Computed values

compound, symmetry, functional, E_f [eV/atom]
cubic PtGe2 (platinum digermanide), Fm-3m, r2SCAN meta-GGA, -0.27
triclinic Cu8Sn3GeS12, P1, B3LYP, -0.44
monoclinic Ba2Cu2ThS5, C2/m, r2SCAN+rVV10, -1.83
orthorhombic Zr2TiN3, Immm, r2SCAN meta-GGA, -1.89
MoTeSe, P-3m1, r2SCAN+rVV10, -0.50
tetragonal Cr2Mn3Ga, P4/mmm, r2SCAN meta-GGA, -0.06
triclinic SrNiZr7O16, P1, r2SCAN0, -3.56
cubic CdTe2, Pa-3, r2SCAN+rVV10, -0.31
orthorhombic TbPdGe, Pnma, r2SCAN meta-GGA, -1.05
Zn7BeIn8Al8O32, Fmm2, r2SCANh, -2.30
Li2Pd13, P-1, r2SCAN meta-GGA, -0.13
tetragonal AgAl3As2Se2, P-4m2, HSE06 hybrid DFT, -0.67
monoclinic LaSbO4 (lanthanum orthoantimonate), P21/c, r2SCAN+rVV10, -2.65
monoclinic LiInW2O8 (lithium indium double tungstate), C2/c, r2SCAN meta-GGA, -2.29
triclinic Zn8CrTa7O28, P1, r2SCAN meta-GGA, -2.47
orthorhombic Ti2AlSi3, Amm2, r2SCAN meta-GGA, -0.55